First-principles data

- H transfer from adsorbed C2H2 to the Ni/Si-terminated NiSi(010) surface (unit cell with b < a < c) to give CHC* and H*: harmonic transition-state theory on RPBE//rev-vdW-DF2 log10 kf(200 °C) in s⁻¹ -1.5, log10 kf(300 °C) in s⁻¹ 1.1, log10 kf(400 °C) in s⁻¹ 3.0, log10(k_rev/s⁻¹) at 300 °C, per site at unit coverages 6.5, log₁₀ of the surface reaction probability per collision from the gas phase at 300 °C 0.0
- gas-phase dissociative ionization e⁻ + InMe(NHMe) → In(NHMe) + CH3⁺ + 2 e⁻: PBE0-D3(BJ)//ωB97X-D3(BJ) (remark: not checked against measurements) thermodynamic energy threshold E_thr at 0 K 10.83 eV
- Mg_i in amorphous Cu50Ta50, relaxed from the largest voids, mean over sites: PBEsol on r2SCAN geometries (remark: the same calculation in r2SCAN missed its lab check; a learned potential made the glass; single hops understate the barrier to diffusion) lowest single-hop migration barrier 1.39 eV
- Si0.5Ge0.5(100)-(2×1), with one H on each dimer atom, after adsorbing 6.5 O per nm², 1.23 nm² cell: r2SCAN+rVV10 (remark: a rebuilt layer, which a real surface needn't reach; one random arrangement of the alloy) mean Bader charge before modification of surface Ge bonded to 1 O of the added atoms 0.14 e, average Bader charge on surface Ge atoms with 1 added O, after surface modification 0.82 e, mean length of the intact back bonds to Ge, Si before the modification (surface Ge bonded to 1 O of the added atoms) 2.421 Å, mean length of the intact back bonds to Ge, Si after the modification (surface Ge bonded to 1 O of the added atoms) 2.384 Å
- PF2O* dissociation to PFO* + F* at the (0001) surface of ruthenium: RPBE//rev-vdW-DF2 barrier height from the adsorbed reactant to the transition state 0.90 eV
- interstitial H in amorphous In-Zn oxide (In:Zn = 1:1), mean over sites, Fermi level at the conduction band minimum, against ½H2: hybrid DFT (HSE06) (remark: a learned potential made the glass; not checked against measurements) energy of formation for charge state +1 -1.06 eV
- dissociative electron ionisation of an isolated C2H5 molecule into CH3⁺, neutral CH2 and 2 outgoing electrons, parent molecule: ethyl radical: PBE0-D3(BJ)//ωB97X-D3(BJ) (remark: not checked against measurements) thermodynamic energy threshold E_thr at 0 K 14.25 eV
- Mo(CO)5⁻ + PH3 channel of dissociative attachment to Mo(CO)5(PH3) in the gas phase: B2GP-PLYP-D3(BJ)//ωB97X-D3(BJ) (remark: not checked against measurements) thermodynamic energy threshold E_thr at 0 K -0.33 eV